DFT results

optB88-vdW predicts that CsFe<sub>2</sub>SiAs (I4mm) (spins alternating (001) planes) has a magnetization M of 0.00 μB per atom.
PBE gives In<sub>4</sub>Te<sub>2</sub>SeS (Cm) (-2.25% biaxial strain in the (100) plane, other dimensions held) an avg. NN distance r<sub>NN</sub> of 2.794 Å, a minimum first-shell distance around Se of 2.650 Å and a distance from Se to its farthest first-shell neighbor of 2.650 Å.